Calculated properties

RPBE//r²SCAN+rVV10 run on β-Si3N4(0001) with respective NH2 and NH surface densities of 6.0 and 6.0 nm⁻², reaction N-H* + N-Ti(OiPr)3* → (N)2Ti(OiPr)2* + iPrOH (later ligand exchange; following N-H* + Ti(OiPr)4 → N-Ti(OiPr)3* + iPrOH; the grafted Ti is bonded to one NH of the surface), A_cell = 1.50 nm² (remark: not checked against measurements) finished: ΔEr (to separated products, best site found) = 1.13 eV
binary-encounter-Bethe (BEB) theory on G0W0 levels//ωB97X-D3(BJ) run on gaseous SiCl(NMe2), name: chloro(dimethylamido)silicon (remark: not checked against measurements) finished: Maxwellian-averaged ionization rate coefficient at an electron temperature of 2 eV = 4.9e-16 m³/s, Maxwellian-averaged ionization rate coefficient at an electron temperature of 3 eV = 3.7e-15 m³/s, Maxwellian-averaged ionization rate coefficient at an electron temperature of 5 eV = 2.3e-14 m³/s, Maxwellian-averaged ionization rate coefficient at an electron temperature of 10 eV = 1.1e-13 m³/s
PBEsol run on α-cristobalite SiO2(101) slab bearing 4.9 single silanols (≡Si-OH) per square nanometer of surface, band of the O-H stretch of OH bonded to Si (one mode per cell) at the reacting site before the step O-SiMe3* + HfCl4 → O-HfCl3* + SiMe3Cl (earlier: SiMe3(NMe2) binds at O-H and loses NMe2 as HNMe2), 1.6 nm² per periodic cell finished: average interatomic distance in the bonds that stretch = 0.975 angstrom
HISS run on wurtzite zinc monoxide (P6_3mc), As-on-O substitution (As_O), net spin moment: 1 μB for charge +4, 0 μB for charge +3 (remark: it has rearranged away from the named sites; one charge is never the lowest (negative U); the same atoms are lower as another defect; an unsure charge correction; this method missed its lab check) finished: trap level Et − Ev (+4/+3) = 0.91 eV, trap depth Ec − Et (+4/+3) = 2.55 eV
PBE0-D3(BJ)//ωB97X-D3(BJ) run on encounter complex for gas-phase conversion of WO(CH3)3F and Al(CH3)3 into WO(CH3)4 and Al(CH3)2F by ligand exchange, 2S+1 = 1 (remark: not checked against measurements) finished: enthalpy relative to the separated reactants at 298 K = -79.7 kJ/mol
PBEsol run on N-doped Pca2₁ Hf0.5Zr0.5O2 with N substituting on 3.12% of the anion sublattice and compensating O vacancies on 1.56% of O sites, uniform switching through the tetragonal structure, (111) film, ε_biax = 0%, one quasirandom Hf16Zr16O61N2 cell (remark: not checked against measurements) finished: switching barrier Eb = 48.5 meV per formula unit, energy of the polarization-reversed state with respect to the starting state, for a fixed dopant arrangement = 11.1 meV per formula unit, Ps = ΔP/2 along the c axis = 50.2 μC/cm²
LAK on r²SCAN geometries run on indium zinc oxide (amorphous, 1 In per 3 Zn), H atom (neighbours Zn at 1.74 Å (which has 3 O), Zn at 1.80 Å (4 O); nearest O at 2.66 and 2.77 Å) at an O vacancy holding one H (charge -1; as H on metal; the missing O was bonded to 1 In and 3 Zn; nearest metals Zn at 1.9 Å, Zn at 2.1 Å, Zn at 2.1 Å, In at 2.2 Å and Zn at 3.1 Å) (remark: such values missed their lab check, which had only other elements; a learned potential made the glass; it may ionize in a larger cell; metals trap two of the electrons, and in HSE06 such forms are almost never as stable as charge +1) finished: ²H quadrupole coupling C_Q (eQV_zz/h) = 0.062 MHz, η (EFG) = 0.05
r²SCAN+rVV10 run on unsupported (011) nanosheet comprising 8 cationic layers of orthorhombic Pca21-Hf0.5Zr0.5O2, polar axis along c, alternating Hf/Zr layers, 3 OH⁻ added to the positive face and 3 H⁺ to the negative face per 1×2 cell (75 Å²) (remark: not checked against measurements; it may have no barrier to the lower form; only metastable) finished: ⟨d(M–OH)⟩ for μ_2-OH on the P+ face = 2.20 angstrom, ⟨q_Bader⟩ for OH coordinated by 2 cations on the positive polar face = -0.71 e
PBEsol on HSE06 geometries run on wurtzite GaN (P63mc), Ca on Ga's site next to Fe on Ga's site, charge -1, spin 5/2, about Cs symmetry, nucleus: Ga with 4 N at 1.95 to 1.96 Å, 3.16 Å from the atom with the most spin finished: ⁶⁹Ga nuclear quadrupole coupling eQV_zz/h = 1.63 MHz, ∫(ρ↑ − ρ↓) dV over the atom's Voronoi cell = 0.012 electrons
RPBE on r²SCAN geometries run on ZrSi2 (Cmcm), Sb migration by the vacancy mechanism, on Si's site, paired with a vacancy of Si, axes c < a < b (remark: the same calculation in r2SCAN missed its lab check) finished: extrinsic diffusion activation energy (fixed vacancy concentration) = 0.70 eV
r²SCAN+rVV10 run on H-terminated Si(100)-(2×1) with one H per dimer atom, reaction Si-H* + MgCp2 → Si-C5H5* + MgH(C5H5) (ligand's swap with surface hydrogen), A_cell = 1.18 nm² (remark: its k-points omit Γ, so the gap may be too wide) finished: E_HOMO (slab, vs. vacuum, before reaction) = -5.26 eV, vacuum-aligned lowest empty level of the slab before the surface reaction = -3.56 eV, slab HOMO energy vs. vacuum after reaction (any gas-phase product removed) = -5.18 eV
HSE06 run on titanium substituting for aluminum near the interface of amorphous Al2O3 on amorphous InGaZnO4, site in the amorphous Al2O3 film, 0.5 Å off interface 2, CN = 4 (O) (remark: one site in one model; one charge is only metastable; this method missed its lab check) finished: +1/0 CTL referenced to the VBM of amorphous InGaZnO4 = 3.77 eV, E_CBM(a-InGaZnO4) − ε(+1/0) = -1.15 eV, +1/0 CTL referenced to the VBM of amorphous Al2O3 = 3.62 eV, E_CBM(a-Al2O3) − ε(+1/0) = 1.82 eV